Calculations on *CNH2 → *CNH + *H over Ru(10-15) with harmonic transition-state theory on optB88-vdW//rev-vdW-DF2 (remark: the same calculation in rev-vdW-DF2 missed its lab check on barriers) yield a lg(k_fwd/s⁻¹) at 200 °C of 5.9, a lg(k_fwd/s⁻¹) at 300 °C of 7.1, a lg(k_fwd/s⁻¹) at 400 °C of 8.0 and a log10 of the reverse rate constant in s⁻¹ at 300 °C, per site at unit coverages of -0.3.
Calculations on the elementary step HCOOH* → CHOH* + O* on F-covered Mo(110) with 10.7 preadsorbed F atoms per nm² (1.12 nm² cell) with harmonic transition-state theory on RPBE//rev-vdW-DF2 (remark: the layer rearranges into a higher form than its reference, and a lower one may exist; the layer has a lower arrangement that the search missed; the barrier may be far too high, as the top wasn't joined to the reactant; no saddle, as the path falls straight to the products) yield a lg(k_fwd/s⁻¹) at 200 °C of 8.2, a lg(k_fwd/s⁻¹) at 300 °C of 9.0, a lg(k_fwd/s⁻¹) at 400 °C of 9.6 and a log10 of the reverse rate constant in s⁻¹ at 300 °C, per site at unit coverages of -0.3.